Calculated properties

monoclinic hafnium dioxide (P2₁/c), complex of a Sc atom occupying a Hf lattice site and a Nb atom occupying a Hf lattice site, charge +1, spin 1/2, about C1 symmetry, nucleus: O with 2 Hf at 2.15 to 2.23 Å and 1 Sc at 2.19 Å, with the most spin
functional: HSE06
isotropic ¹⁷O hyperfine coupling a: -44.7 MHz
axial ¹⁷O hyperfine coupling b (A∥ = a + 2b): -121 MHz
quadrupole coupling eQVzz/h of ¹⁷O: -14.3 MHz
field-gradient asymmetry η: 0.10
net spin on the atom (in its Voronoi cell): 0.817 electrons
net s spin on the atom (in its PAW sphere): 0.012 electrons

hexagonal La2O3 (P-3m1), Ti on La's site, charge 0, spin 1/2, about Cs symmetry, nucleus: O with 5 La at 2.45 to 2.80 Å, 3.35 Å from the atom with the most spin
functional: HSE06
isotropic ¹⁷O hyperfine coupling a: -1.62 MHz
axial ¹⁷O hyperfine coupling b (A∥ = a + 2b): -0.37 MHz
quadrupole coupling eQVzz/h of ¹⁷O: 0.95 MHz
field-gradient asymmetry η: 0.17
net spin on the atom (in its Voronoi cell): 0.003 electrons